{"formula": "SnMnTi2", "sg": "Fm-3m", "xc": "PET-OMat-S (machine-learned potential)", "elastic tensor component C11 [GPa]": 87.37, "elastic tensor component C12 [GPa]": 90.54, "elastic tensor component C44 [GPa]": 30.78}
{"formula": "TiTaAl2", "sg": "P3m1", "xc": "PET-MAD-S 1.6 (machine-learned potential)", "elastic tensor component C11 [GPa]": 112.4, "elastic tensor component C12 [GPa]": 199.3, "elastic tensor component C13 [GPa]": 63.13, "elastic tensor component C33 [GPa]": 268.4, "elastic tensor component C44 [GPa]": 21.24}
{"formula": "LaScO3", "sg": "P-3m1", "xc": "PET-OMat-S (machine-learned potential)", "elastic tensor component C11 [GPa]": 148.0, "elastic tensor component C12 [GPa]": 180.6, "elastic tensor component C13 [GPa]": 89.94, "elastic tensor component C33 [GPa]": 149.1, "elastic tensor component C44 [GPa]": 51.60}
{"formula": "Cu2O", "sg": "Pn-3m", "measured": "C11 116.5 GPa (pulse-echo), C12 108.6 GPa (cuprite, 293 K), C44 12.1 GPa (pulse-echo)", "xc": "revPBE", "elastic tensor component C11 [GPa]": 111.6, "elastic tensor component C12 [GPa]": 100.6, "elastic tensor component C44 [GPa]": -0.51}
{"formula": "ScInO3", "sg": "P3m1", "xc": "MACE-MPA-0 (machine-learned potential)", "elastic tensor component C11 [GPa]": 244.8, "elastic tensor component C12 [GPa]": 139.2, "elastic tensor component C13 [GPa]": 78.51, "elastic tensor component C33 [GPa]": 167.1, "elastic tensor component C44 [GPa]": 68.21}
{"formula": "ScYLa2O6", "sg": "P3m1", "xc": "MACE-MPA-0+D3(BJ) (machine-learned potential)", "remark": "doubtful: the cell is unstable against strain in DFT", "elastic tensor component C11 [GPa]": 90.91, "elastic tensor component C12 [GPa]": 244.6, "elastic tensor component C13 [GPa]": 101.0, "elastic tensor component C33 [GPa]": 148.5, "elastic tensor component C44 [GPa]": 48.11}
{"formula": "In3Ag3Al2", "sg": "P-6m2", "xc": "PET-MAD-S 1.6 (machine-learned potential)", "elastic tensor component C11 [GPa]": 50.62, "elastic tensor component C12 [GPa]": 59.06, "elastic tensor component C13 [GPa]": 53.02, "elastic tensor component C33 [GPa]": 115.7, "elastic tensor component C44 [GPa]": 8.48}
{"formula": "V5Ti3C4", "sg": "P3m1", "xc": "PET-OMat-S (machine-learned potential)", "elastic tensor component C11 [GPa]": 183.9, "elastic tensor component C12 [GPa]": 285.0, "elastic tensor component C13 [GPa]": 104.1, "elastic tensor component C33 [GPa]": 277.5, "elastic tensor component C44 [GPa]": 10.29}
{"formula": "Ni2NCl", "sg": "P-4m2", "xc": "MACE-MPA-0 (machine-learned potential)", "elastic tensor component C11 [GPa]": 93.01, "elastic tensor component C12 [GPa]": 56.77, "elastic tensor component C13 [GPa]": 54.24, "elastic tensor component C33 [GPa]": 113.7, "elastic tensor component C44 [GPa]": -11.58}
{"formula": "NiCo", "sg": "Pm-3m", "xc": "EAM (force field)", "remark": "doubtful: the cell is unstable against strain in DFT", "elastic tensor component C11 [GPa]": 132.0, "elastic tensor component C12 [GPa]": 156.4, "elastic tensor component C44 [GPa]": 114.9}
{"formula": "fluorite-type NiSi2", "xc": "GFN1-xTB (tight binding)", "elastic tensor component C11 [GPa]": 94.72, "elastic tensor component C12 [GPa]": 98.84, "elastic tensor component C44 [GPa]": 18.72}
{"formula": "GaAl2K", "sg": "F-43m", "xc": "PET-MAD-S 1.6 (machine-learned potential)", "elastic tensor component C11 [GPa]": 53.54, "elastic tensor component C12 [GPa]": 27.44, "elastic tensor component C44 [GPa]": -27.74}
{"formula": "SnZnN2", "sg": "R-3m", "xc": "PET-OMat-S (machine-learned potential)", "remark": "doubtful: the cell is unstable against strain in DFT", "elastic tensor component C11 [GPa]": 318.5, "elastic tensor component C12 [GPa]": 106.1, "elastic tensor component C13 [GPa]": 65.43, "elastic tensor component C33 [GPa]": 296.0, "elastic tensor component C44 [GPa]": -7.90}
{"formula": "Ga4Ge", "sg": "R-3m", "xc": "MACE-MPA-0 (machine-learned potential)", "elastic tensor component C11 [GPa]": 62.04, "elastic tensor component C12 [GPa]": 42.53, "elastic tensor component C13 [GPa]": 25.86, "elastic tensor component C33 [GPa]": 48.40, "elastic tensor component C44 [GPa]": 9.19}
{"formula": "Mo2Ni", "sg": "P-3m1", "xc": "SevenNet-0 (machine-learned potential)", "remark": "doubtful: the cell is unstable against strain in DFT", "elastic tensor component C11 [GPa]": 273.4, "elastic tensor component C12 [GPa]": 231.1, "elastic tensor component C13 [GPa]": 194.8, "elastic tensor component C33 [GPa]": 231.4, "elastic tensor component C44 [GPa]": -12.56}
{"formula": "body-centered cubic Ru", "xc": "r2SCAN meta-GGA", "remark": "doubtful: the cell is unstable against strain in DFT", "elastic tensor component C11 [GPa]": 60.85, "elastic tensor component C12 [GPa]": 431.4, "elastic tensor component C44 [GPa]": 186.2}